When fransoletite (Ca3Be2(HPO4)2(PO4)2·4H2O) is calculated with r2SCAN+SOC, the valence-band spin splitting is 0.00 meV, the coefficient α of the SOC-induced valence-band spin splitting is 0.00 eV Å, the conduction-band spin splitting is 0.00 meV and the spin-splitting coefficient α for conduction electrons is 0.00 eV Å.

We ran r2SCAN+SOC on Na3NiCo3O8 (#166) and found that its valence-band spin splitting is 0.00 meV, its coefficient α of the SOC-induced valence-band spin splitting is 0.00 eV Å, its conduction-band spin splitting is 0.00 meV and its spin-splitting coefficient α for conduction electrons is 0.00 eV Å.

When AgPt2S3 (#164) is calculated with r2SCAN+SOC, the valence-band spin splitting is 0.00 meV, the coefficient α of the SOC-induced valence-band spin splitting is 0.00 eV Å, the conduction-band spin splitting is 0.00 meV and the spin-splitting coefficient α for conduction electrons is 0.00 eV Å.

We ran r2SCAN+SOC on Rb2BeSe2 (#72) and found that its valence-band spin splitting is 0.00 meV, its coefficient α of the SOC-induced valence-band spin splitting is 0.00 eV Å, its conduction-band spin splitting is 0.00 meV and its spin-splitting coefficient α for conduction electrons is 0.00 eV Å.

We ran r2SCAN+SOC on La3NbO4Se2F2 (Pnma) and found that its valence-band spin splitting is 0.00 meV, its coefficient α of the SOC-induced valence-band spin splitting is 0.00 eV Å, its conduction-band spin splitting is 0.00 meV and its spin-splitting coefficient α for conduction electrons is 0.00 eV Å.

When C3H6N6O (#14) is calculated with r2SCAN+SOC, the valence-band spin splitting is 0.00 meV, the coefficient α of the SOC-induced valence-band spin splitting is 0.00 eV Å, the conduction-band spin splitting is 0.00 meV and the spin-splitting coefficient α for conduction electrons is 0.00 eV Å.

When C20H6F10N2 (#2) is calculated with r2SCAN+SOC, the valence-band spin splitting is 0.00 meV, the coefficient α of the SOC-induced valence-band spin splitting is 0.00 eV Å, the conduction-band spin splitting is 0.00 meV and the spin-splitting coefficient α for conduction electrons is 0.00 eV Å.

When K2MgSnO4 (I-4) is calculated with r2SCAN+SOC, the valence-band spin splitting is 5 meV and the conduction-band spin splitting is 0.00 meV.

We ran r2SCAN+SOC on La2NbO5 (#87) and found that its valence-band spin splitting is 0.00 meV, its coefficient α of the SOC-induced valence-band spin splitting is 0.00 eV Å, its conduction-band spin splitting is 0.00 meV and its spin-splitting coefficient α for conduction electrons is 0.00 eV Å.

When K2AcBiTe4 (#10) is calculated with r2SCAN+SOC, the valence-band spin splitting is 0.00 meV, the coefficient α of the SOC-induced valence-band spin splitting is 0.00 eV Å, the conduction-band spin splitting is 0.00 meV and the spin-splitting coefficient α for conduction electrons is 0.00 eV Å.

When LiNbO3-type PbZnO3 (#161) is calculated with r2SCAN+SOC, the valence-band spin splitting is 0.00 meV and the conduction-band spin splitting is 0.00 meV.

When BaIn4Se7 (#31) is calculated with r2SCAN+SOC, the valence-band spin splitting is 7 meV, the coefficient α of the SOC-induced valence-band spin splitting is 0.06 eV Å, the conduction-band spin splitting is 0.00 meV and the spin-splitting coefficient α for conduction electrons is 0.07 eV Å.